Calculated properties

* atomic O adsorbed on fluorinated monoclinic ZrO2(-111), with 18.0 F per nm², coverage 0.75 per nm²: r2SCAN+rVV10 (remark: the surface is metastable, as it has a lower form; a bond of the surface opens) shortest bond from adsorbate O to surface Zr 2.24 angstrom, shortest bond from adsorbate O to surface O 1.48 angstrom